First-principles data

r2SCAN+rVV10 predicts that polar orthorhombic (Pca21) ZrO2 with Ca on 6.25% of the cation sites and compensating vacancies on 3.12% of the O sites ((001) film at +2% biaxial strain, one quasi-random Zr30Ca2O62 cell, uniform polarization reversal with the polar and spacer layers swapping roles) (remark: the polar phase is strongly distorted) has a volume per cation at the transition state of 35.07 Å³ and a calculated E_gap (at the transition state) of 4.13 eV. PBEsol ΔSCF on r2SCAN+rVV10 geometries gives a C atom (bonded to O and 2 C; one of 2 alike) of intact adsorbed hexafluoroacetylacetone (enol) on wurtzite ZnO(10-10) fluorinated to 11.9 F/nm² (θ = 0.75 nm⁻²) (remark: its lab check passed, but had no case like this; the surface is metastable, as it has a lower form; at best metastable, as a reacted form is lower; a bond of the surface opens; less sure, as electrons probably drifted into a level that the hole pulls down) a C 1s BE (vs. E_vac of the adsorbate-free surface, one-point calibration to experiment) of 294.09 eV. HSE06 on r2SCAN+rVV10 geometries predicts that V_O point defect at the 180° DW on (010) in o-HfO2 (Pca2_1) (with the tetragonal pattern reversed and the polar layers in register, which is locally Pbca, at +1% biaxial strain across the polar axis, charge +2, defect at (0.25, 0.75, 0.25) of the non-polar parent's cell, 3-fold O site, one defect per 53 Å² of wall, wall moving with oxygen crossing the cation plane) (remark: not checked against measurements) has a domain-wall motion barrier without the defect, for the same wall area of 0.973 eV. rev-vdW-DF2 predicts that H2O adsorbed on Ru(0001) precovered with 5.9 Cl per nm² (1.02 nm² cell) has a total net Bader charge summed over the adsorbate atoms of 0.07 e, a ΔΦ (after minus before adsorption) of -0.26 eV and a highest harmonic wavenumber of the adsorbate of 3564 cm^-1. HSE06 on r2SCAN geometries predicts that an O atom (bonded to 1 In and 2 Ga at 1.86 to 2.12 Å) in a-In–Ga–Zn–O with cation ratio In:Ga:Zn = 2:1:2 (defect-free, melt-quenched sample 6) (remark: such values missed their lab check; a learned potential made the glass) has a ¹⁷O quadrupole coupling C_Q (eQV_zz/h) of 4.48 MHz. r2SCAN+rVV10 gives a surface O atom (bonded to 3 Zr, and to Ti of the adsorbate; 0.7 Å below the adsorbate-free surface's top heavy atom) beside intact adsorbed TiCl4 on hydroxylated monoclinic ZrO2(-111) surface (4.5 bridging OH/nm²) (θ = 0.75 nm⁻²) (remark: a bond of the surface opens) a min. O-Zr bond distance of 2.26 Å, a distance from O to its farthest bonded Zr neighbor of 2.52 Å and an O(surface)-Ti(adsorbate) bond distance of 1.94 Å. transition-state theory on PBEsol with r2SCAN+rVV10's prefactor predicts that an isolated Nb atom adsorbed on the basal plane of single-layer 1T-HfS2 (remark: the same calculation in r2SCAN+rVV10 missed its lab check on barriers) has a per-path rate constant for hopping in the lowest-barrier direction at 25 °C of 1e-11 s⁻¹, a per-path rate constant for hopping in the lowest-barrier direction at 100 °C of 6.1e-07 s⁻¹, a per-path rate constant for hopping in the lowest-barrier direction at 250 °C of 0.17 s⁻¹ and a per-path rate constant for hopping in the lowest-barrier direction at 400 °C of 180 s⁻¹. PBEsol on r2SCAN geometries predicts that vacancy-assisted Nb migration in tetragonal Ti2CN in #141 (ordered-alloy cell, substitutional defect at Ti as a complex with a Ti monovacancy) (remark: the same calculation in r2SCAN missed its lab check; diffusion in real samples may be far faster) has an activation energy of diffusion with equilibrium vacancies, referenced to bulk Ti of 10.63 eV. PBEsol on HSE06 geometries gives a nearest-neighbor La_Zr–V_O pair in ordered Hf0.5Zr0.5O2 in #7 (polar orthorhombic phase, Hf and Zr in alternate (001) planes, charge 0, spin 1/2, on the O site with 1 Hf and 2 Zr at a mean 2.11 Å, about C1 symmetry, nucleus: La with 7 O at 2.30 to 2.81 Å, part of the defect, 3.71 Å from the atom with the most spin) a N↑ − N↓ in the atom's Voronoi cell of 0.192 electrons. r²SCAN predicts that Re substituting for Ti in amorphous Ti47N33O20 (site-averaged) (remark: not checked against measurements; a learned potential made the glass; sites were chosen for an easy hop of the host's atom) has a binding energy of the solute–V_Ti pair at neighbouring sites (positive = bound) of 0.02 eV. rev-vdW-DF2 predicts that MoOCl3 adsorbed on Mo(110) with a precoverage of 10.7 CO nm⁻² (simulation cell of 1.12 nm² in the surface plane) (remark: an adsorbed state may be short-lived; it may split as it lands) has a d_min(Mo_ads-Mo_surf) of 2.76 Å, a smallest bond length between Cl of the adsorbate and Mo of the surface of 2.49 Å, a smallest bond length between O of the adsorbate and Mo of the surface of 2.01 Å, a r_max(Mo–Cl), adsorbate-internal bonds of 2.49 Å and an intramolecular Mo–O bond length of the adsorbed species of 1.93 Å. r2SCAN+rVV10 gives a single Mo adatom on Ti(0001) under 3% of biaxial tension (remark: not checked against measurements; the search for paths was incomplete; functionals disagree on its spin) an adatom migration barrier for hopping in the most favorable direction of 0.102 eV and an exchange diffusion barrier with a surface atom of 0.475 eV. r2SCAN molecular dynamics predicts that a recoiling W atom in WSe2 (2H polytype, bonded to 6 Se, 150-atom cell at 0 K, at r2SCAN+rVV10's lattice, kicked about 3° off [10-10], 65° from pointing at a bonded neighbour, on a line that passes 1.5 Å from the W atom 2.9 Å ahead) (remark: not checked against measurements) has a TDE for any surviving defect of 28.4 eV and a threshold displacement energy for Frenkel pair formation (not necessarily involving the struck atom) of 28.4 eV. B2GP-PLYP-D3(BJ)//ωB97X-D3(BJ) predicts that the gas-phase dissociative ionization e⁻ + Se(NH2)(NEt2) → Se(NEt2)⁺ + NH2 + 2 e⁻ (remark: not checked against measurements) has a thermochemical threshold E_th(0 K) of 9.51 eV. harmonic transition-state theory on r2SCAN+rVV10//rev-vdW-DF2 predicts that the reaction SiH3N(CH3)2* → N(CH3)2* + SiH3* on Si-terminated IrSi(011) (axes b < a < c) precovered with 7.6 Si per nm² (simulation cell of 1.57 nm² in the surface plane) (remark: the same calculation in rev-vdW-DF2 missed its lab check on clean surfaces' barriers; may be too fast, as any rise to the separated fragments isn't counted) has a log10 k_f(200 °C) in s⁻¹ of 8.3, a log10 k_f(300 °C) in s⁻¹ of 9.0, a log10 k_f(400 °C) in s⁻¹ of 9.5 and a base-10 logarithm of the reactive sticking coefficient at 300 °C of -0.2. ωB97M-V/SMD//B3LYP-D4 with no outer waters gives [Sn(H3SiO4)(OH)4(H2O)]⁻(aq) (octahedral, singlet, ligand bound by 1 O, protonated at O ×3; ligand, in any protonation state: silicate) a WBI(Sn–O_ligand) of 0.48, a min. Sn–O(hydroxo) Wiberg bond order (WBO) of 0.52, a maximum Sn–OH Wiberg bond index of 0.58 and a Sn–O(water) Wiberg bond order of 0.24. r²SCAN predicts that an O atom (bonded to 1 In and 3 Zn; 2.92 Å from the defect) at an O vacancy holding one H (charge +1; as H on metal; the missing O was bonded to 4 Zn; nearest metals Zn at 1.9 Å, Zn at 2.0 Å, Zn at 2.1 Å, Zn at 2.1 Å and Zn at 3.5 Å) in indium zinc oxide (amorphous, 1 In per 5 Zn) (remark: such values missed their lab check; a learned potential made the glass) has a ¹⁷O quadrupole coupling C_Q (eQV_zz/h) of 2.84 MHz and a quadrupolar asymmetry parameter η_Q of 0.11. PBEsol gives the band of the Si-O stretch of OH bonded to Si (mixed with the bend of OH bonded to Si; motion of the slab's own bonds; the higher in wavenumber of 2 such; 2 modes per cell) at the reacting site before the step O-H* + Hf(MeCp)2Me(OMe) → O-Hf(MeCp)2Me* + MeOH on α-cristobalite SiO2(101) with 4.9 single silanols per nm² (1.6 nm² cell) a mean bond distance of the stretching bonds of 1.641 Å. r2SCAN + T-matrix predicts that Hf on B's site in cubic BAs in F-43m (charge +1, Hf relaxed off the site) (remark: not checked against measurements) has a lowest resonant phonon-scattering frequency, sharp or broad, from the scattering phase shifts of 2.3 THz. rev-vdW-DF2 predicts that an ordered monolayer of the thiol C18H38S (R-SH → RS* + H*, R = octadecyl, H* on a surface anion) on pristine (0001) surface of hexagonal La2O3 (Γ = 2.99 molecules nm⁻², 2/cell) (remark: includes a rearrangement of the surface) has a count of tail torsion angles in the gauche state of 0 per cell, a mean number of surface anchoring bonds of 2.5 per molecule and an avg. bond length, adsorbate S to substrate La of 3.08 Å. r²SCAN gives the 12 O atoms (those within 4 Å of the defect) at an O vacancy (charge +2; the missing O was bonded to 2 In and 1 Zn; nearest metals In at 2.3 Å, In at 2.5 Å, Zn at 2.8 Å, Ga at 2.9 Å and Ga at 3.0 Å) in a-In–Ga–Zn–O with cation ratio In:Ga:Zn = 2:1:3 (remark: not checked against measurements; a learned potential made the glass; without the cell's charged background, about 0.2 eV higher per unit of positive charge) a mean initial-state O 1s core-level shift (CLS) in binding energy vs. the same atoms without the defect of 0.00 eV. LC-ωPBE-D3(BJ)/SMD//B3LYP-D4 gives the rupture of the Si–N bond of Si(NHSiH3)2(NH2)-NH2 (a molecular model of silicon nitride) by the HF2⁻ anion together with the NH4⁺ cation in water (with 3 extra water molecules treated explicitly, 1 mol L⁻¹ preassembled etchant, via an associative pathway) (remark: this method missed its lab check; ωB97M-V's Si-N barriers are far below those from measured etch rates) a ΔG‡ at 25 °C (maximum rise in G from the reactants or any prior on- or off-path minimum) of 29.9 kJ mol⁻¹ and a per-bond log10 TST rate (rate in s⁻¹) for 1 M preassociated etchant at T = 25 °C of 7.6. PBE0-D3(BJ)//ωB97X-D3(BJ) gives the gas-phase dissociative ionization e⁻ + Hdmap → CH3CH(CH2)OH + NMe2⁺ (rearranged) + 2 e⁻ (parent molecule: 1-dimethylamino-2-propanol) a thermochemical threshold E_th(0 K) of 9.17 eV. HSE06 on r2SCAN geometries predicts that an O atom (bonded to 1 In, 1 Ga and 1 Zn; 3.85 Å from the defect) at interstitial H (charge -1; as a hydroxyl; nearest metals Zn at 2.5 Å, In at 2.5 Å, Zn at 2.5 Å, In at 2.6 Å and Zn at 2.6 Å) in amorphous InGaZnO4 (cooled at 3 K/ps) (remark: such values missed their lab check; a learned potential made the glass; it may ionize in a larger cell; metals trap two of the electrons, and in HSE06 such forms are almost never as stable as charge +1; includes a lasting rearrangement of the glass) has a ¹⁷O quadrupole coupling C_Q (eQV_zz/h) of 5.62 MHz.